## SiO2(101) (α-cristobalite, 4.9 single silanols/nm²), gain peak (mostly the antisymmetric Si-O stretch of O bonded to two Si) in the infrared difference spectrum (after less before, reacting groups only, field normal to the surface, 20 cm-1 line width) of the step O-H* + SiH2I2 → O-SiH2I* + HI, 1.6 nm² cell
r2SCAN+rVV10 results
remark: such values missed their lab check in r2SCAN+rVV10; the product may have lower forms
harmonic wavenumber: 1172 cm⁻¹

## monoclinic hafnia in P21/c, monoclinic, (Sc_Hf + H_i) complex, charge 0, C1 symmetry, local vibrational mode: the highest of 3, mainly a stretch of O-H
RPBE at r2SCAN's lattice results
remark: rough, as the stretch pulls hard on its neighbours
harmonic wavenumber: 3280 cm⁻¹